Calculated properties

crystal & symmetry & case & functional & remark & result & lab value \\
\hline
MgLaNO & Pmc2$_{1}$ & neutral O vacancy (V$_\text{O}$), 32-atom cell & HSE06 & - & maximum atomic displacement in the host lattice 0.079 Å & - \\
USiS (100) surface & P4/nmm & 5.6 Å film & PBEsol & - & calculated bandgap 0.0 eV & - \\
rock-salt YN & Fm-3m & La substituting for Y, 1 in 27 & HSE06 & - & calculated largest energy gap near the Fermi level 1.078 eV; calculated E$_{gap}$ (HOMO-LUMO) 1.078 eV & undoped YN (Fm-3m): band gap = 1.5 eV \\
InCrO2 & R-3m & - & PBEsol & - & transverse sound velocity v$_{t}$ of the polycrystalline aggregate 2.978 km/s; Debye temperature from elastic constants 426.2 K & - \\
CaIrFeGe$_{2}$ & I$\bar{4}$m2 & - & PET-OMat-S (machine-learned potential) & - & c$_{44}$ 52.89 GPa; VRH Poisson's ratio 0.293; longitudinal sound speed in the polycrystalline material 4.591 km/s; transverse sound velocity v$_{t}$ of the polycrystalline aggregate 2.484 km/s; Debye temperature from elastic constants 317.4 K & - \\
Sr$_{4}$SSe$_{3}$ (010) surface & P2/c & 8.7 Å film & PBEsol & - & electron affinity χ 2.2 eV & - \\
Sr5BiAs2 & I4/mcm & neutral Sr vacancy (4-fold site), 32-atom cell, from the pure elements & r²SCAN & - & formation enthalpy 1.5 eV & - \\
Cs$_{3}$KH$_{4}$S$_{2}$Se$_{2}$ & P1 & - & PBE0 & - & calculated bandgap 4.6 eV & - \\
CdZn3Te4 & R3m & Ga substituting for Cd, 1 in 4 & optB88-vdW & doubtful: it includes the strain energy of another functional's geometry & ΔE$_{sub}$ 0.7 eV & - \\
triclinic AgAs2CuO4 & #1 & - & rSCAN & - & calculated bandgap 2.3 eV & - \\
CuBC$_{4}$N$_{4}$ & P$\bar{4}$3m & B-site Sn (Sn$_\text{B}$), 1 in 4 & r²SCAN & - & calculated largest energy gap near the Fermi level 2.737 eV; calculated E$_{gap}$ (HOMO-LUMO) 0.000 eV & - \\
Ni$_{2}$SeS$_{3}$ & P$\bar{3}$m1 & two-dimensional crystal, 2 layers & r²SCAN & - & electronic density of states near the Fermi level (within about 0.2 eV) 0.403 states/eV per atom & - \\
YB6 & Pm-3m & Mg substituting for Y, 1 in 8 & LDA & - & electronic density of states near the Fermi level (within about 0.4 eV) 0.123 states/eV per atom & - \\
HfRu$_{2}$In & P4/mmm & neutral Hf vacancy (V$_\text{Hf}$), 32-atom cell, from the pure elements & MS0 & doubtful: it includes the strain energy of another functional's geometry & formation enthalpy 5.7 eV & - \\
Ni$_{8}$SnAs$_{2}$ (001) surface & P$\bar{1}$ & 6.0 Å film & PBEsol & - & electronic density of states near the Fermi level (within about 0.2 eV) 1.034 states/eV per atom & - \\
LiBaBO$_{3}$ & P2$_{1}$/c & Li-site Mn (Mn$_\text{Li}$), 1 in 4 & PBEsol & - & net μ$_{spin}$ per cell 4 μ_B; maximum site-projected spin moment 3.450 μ_B & - \\
Hf$_{2}$TaAu & P4/mmm & Ta-site Mo (Mo$_\text{Ta}$), 1 in 8 & r²SCAN & - & ΔE$_{sub}$ -0.4 eV & - \\
Ir$_{4}$Zn$_{5}$ (110) surface & I4/mmm & 5.6 Å film & r²SCAN & - & average nearest-neighbor distance 2.578 Å; slab thickness between the outermost nuclei 4.392 Å; minimum atomic pair distance r$_{min}$ 2.522 Å & - \\
Cs$_{2}$Ga$_{2}$As$_{2}$O & C2/m & - & PBEsol & - & V/N 26 Å³/atom & - \\
Sr$_{3}$Cu$_{4}$Al$_{2}$ & C2/m & Sr-site Ba (Ba$_\text{Sr}$) (15-fold site), 1 in 9 & PBEsol & - & electronic density of states near the Fermi level (within about 0.4 eV) 0.519 states/eV per atom & - \\
Pd$_{5}$Zn$_{2}$Al (100) surface & I4/mmm & 10.0 Å film & PBEsol & - & work function 4.6 eV & - \\
Li2MnBr4 & Cmmm & - & PBEsol & - & maximum site-projected spin moment 4.480 μ_B & - \\
BaGa$_{2}$Ge$_{2}$ (100) surface & I4/mmm & 4.5 Å film & PBEsol & - & surface energy 0.7 J m-2 & - \\
TaWCo$_{3}$ & Cc & - & HSE06 & doubtful: it includes the strain energy of another functional's geometry & formation energy per atom 0.4 eV atom⁻¹ & - \\
VMo$_{2}$ & Cmcm & neutral vanadium vacancy (Vac$_\text{V}$), 36-atom cell & HSE06 & - & electronic density of states near the Fermi level (within about 0.4 eV) 0.538 states/eV per atom & - \\
Hf$_{4}$Ru$_{7}$Si$_{6}$ & Im$\bar{3}$m & neutral Hf vacancy (V$_\text{Hf}$), 34-atom cell, from the pure elements & optB86b-vdW & doubtful: it includes the strain energy of another functional's geometry & formation enthalpy 4.5 eV & - \\
Rb$_{2}$MgFeH$_{6}$ (11$\bar{2}$0) surface & P$\bar{3}$m1 & 11.9 Å film & LAK & - & ionization potential (IP) 2.7 eV & - \\
Li$_{2}$TeCl$_{6}$ & P$\bar{3}$1m & two-dimensional crystal, 2 layers & rVV10 & - & calculated bandgap 2.8 eV & - \\
Sn$_{8}$Si$_{7}$C & P1 & - & rSCAN & - & electronic density of states near the Fermi level (within about 0.4 eV) 0.121 states/eV per atom & - \\
CdZnTe$_{2}$ & Pmc2$_{1}$ & - & GW (G0W0@r2SCAN) & - & calculated direct band gap 2.012 eV & - \\
Mn$_{3}$Co$_{2}$ & - & thin (001)-oriented layer, about 9 Å thick ({11-21} on the underlying hexagonal axes), with Fe for the outermost Co & BEEF-vdW & doubtful & magnetic moment per atom 0.8 μB/atom & - \\
Sr$_{2}$FeTaO$_{6}$ & Fm$\bar{3}$m & - & r²SCAN & not the ground state & lattice parameter a 7.955 Å & - \\